First-principles data

- hydroxylated m-HfO2(-111) with singly coordinated and bridging OH at 2.3 and 2.3 per nm² respectively, after HCl adsorption of 3.1 per nm², removal of one surface atom as H2O(g), simulation cell with a 1.31 nm² cross-section parallel to the surface: r2SCAN+rVV10 (remark: not checked against measurements; a rebuilt layer, which a real surface needn't reach; an upper bound) removal energy (at the easiest site found, with any ligands taken from the surface) 1.35 eV